Calculated properties

SrAg5 [No. 191], on the lattice of SrMg5 by DFT-PBEsol -> lowest zone-center optical phonon frequency (negative if imaginary) 25.20 cm-1
WPtCd [No. 129], +3% biaxial strain in the (001) plane, other dimensions held by DFT-HSE06 -> lowest zone-center optical phonon frequency (negative if imaginary) -32.97 cm-1
Bi3SbSe2Te4 [No. 160], +1.5% uniaxial strain along [1-100] by DFT (LDA) -> theoretical energy gap 0.4 eV
BaAg2S2 [I41/amd] by DFT-HSE06 -> theoretical energy gap 3.2 eV